First-principles data

Within HSE06, Al$_2$GaInSb$_4$ (I$\bar{4}$, tetragonal) (remark: doubtful: it includes the strain energy of another functional's geometry) is found to have an energy of mixing from InAl3Sb4 and InGa3Sb4 in the I-42m structure of 1.805 meV/atom.